Calculated properties

crystal	symmetry	theory	result
Heusler TiRu2Al	Fm-3m	DFT-r2SCAN	average volume per atom 13.9 Å³/atom
ZnIn2	Fm-3m, No. 225	DFT-PBE	second-order elastic constant C44 13.08 GPa; polycrystalline Poisson's ratio ν (Hill average) 0.361; longitudinal wave speed cL in a polycrystal 3.070 km/s; polycrystalline transverse sound velocity 1.431 km/s; Debye temperature from elastic wave velocities 164.1 K